First-principles data

Formula & System & Theory & Remark & Result \\
\hline
clean W(110) & tetrakis(dimethylamido)hafnium adsorbed on a full inhibitor layer of butylphosphonic acid (bound by BuPO3H2 → PC4H10O3* + ½ H2; 5.4 per nm²), cell footprint 1.48 nm², gas pressure set to 10 Pa & transition-state theory on r2SCAN+rVV10 & not checked against measurements; with estimated vibrations & log10 of the equilibrium fractional coverage by the intact molecule at 250 °C, ignoring reactions -9.4 \\
amorphous SiO$_{2}$ film surface with an areal OH density of 4.1/nm² & tricarbonyl(cycloheptatriene)molybdenum adsorbed, cell footprint 1.45 nm², gas pressure set to 10 Pa & transition-state theory on optB88-vdW//r2SCAN+rVV10 & not checked against measurements; one patch of a glass that a learned potential made; the slab has a lower form & log10 of the equilibrium fractional coverage by the intact molecule at 250 °C, ignoring reactions -2.7 \\
amorphous Si3N4 with 4.3 NH2 and 4.3 NH per nm² & Mo(CO)6 adsorbed on a full inhibitor layer of 2,2,6,6-tetramethyl-3,5-heptanedione (enol) (bound by Hthd + NH2* → C11H19O2* + NH3; 1.7 per nm²), 1.16 nm² cell, gas at 10 Pa & transition-state theory on HSE06-D3(BJ)//r2SCAN+rVV10 & not checked against measurements; one patch of a glass that a learned potential made; the slab has a lower form; with estimated vibrations & log10 of the equilibrium fractional coverage by the intact molecule at 250 °C, ignoring reactions -9.0 \\
clean Ru(0001) & Hf(NO3)4 adsorbed on a full inhibitor layer of acetic acid (bound by AcOH → C2H3O2* + ½ H2; 7.6 per nm²), less one molecule per cell,, cell footprint 1.57 nm², gas pressure set to 10 Pa & transition-state theory on rev-vdW-DF2//r2SCAN+rVV10 & not checked against measurements; the adsorbed precursor has a lower state, perhaps behind a barrier; the adsorbed precursor is ionized, so this holds only at about one per cell; with estimated vibrations & log10 of the equilibrium fractional coverage by the intact molecule at 250 °C, ignoring reactions -7.0 \\
bare TiN(100) surface & MoCl5 adsorbed on a full inhibitor layer of hexanethiol (bound by HexSH → C6H13S* + ½ H2; 5.6 per nm²), cell footprint 1.78 nm², gas pressure set to 10 Pa & transition-state theory on r2SCAN+rVV10 & not checked against measurements; the adsorbed precursor is ionized, so this holds only at about one per cell; with estimated vibrations & log10 of the equilibrium fractional coverage by the intact molecule at 400 °C, ignoring reactions -7.5 \\
amorphous Al$_{2}$O$_{3}$ film surface with an areal OH density of 7.2/nm² & MoO2Cl2 adsorbed on a full inhibitor layer of acetylacetone (enol) (bound by Hacac + OH* → C5H7O2* + H2O; 3.6 per nm²), cell footprint 1.11 nm², gas pressure set to 10 Pa & transition-state theory on optB88-vdW//r2SCAN+rVV10 & not checked against measurements; one patch of a glass that a learned potential made; the slab has a lower form; with estimated vibrations & log10 of the equilibrium fractional coverage by the intact molecule at 400 °C, ignoring reactions -9.4 \\
amorphous HfO$_{2}$ film surface with an areal OH density of 6.7/nm² & diethyl disulfide adsorbed, cell footprint 1.19 nm², gas pressure set to 10 Pa & transition-state theory on optB88-vdW//r2SCAN+rVV10 & not checked against measurements; one patch of a glass that a learned potential made & log10 of the equilibrium fractional coverage by the intact molecule at 250 °C, ignoring reactions -1.0 \\